With GGA-PBEsol, we obtain for Li2CdGeS3Se (space group Cm, No. 8) an atomic volume of 21 Å³/atom. With r²SCAN, we obtain for SrPd4O8 (space group R-3m) an atomic volume of 15 Å³/atom.